Task: estimate the r²SCAN result for an O atom (bonded to 1 In, 1 Ga and 1 Zn; 2.61 Å from the defect) at an O vacancy holding two H (charge +2; as one H on metal and a hydroxyl; the missing O was bonded to 2 In, 1 Ga and 1 Zn; nearest metals In at 2.0 Å, Zn at 2.1 Å, Ga at 2.3 Å, In at 2.8 Å and Zn at 3.2 Å) in non-crystalline InGaZnO4 (remark: such values missed their lab check; a learned potential made the glass).
Answer: quadrupole coupling C_Q of ¹⁷O 4.40 MHz and field-gradient asymmetry η 0.62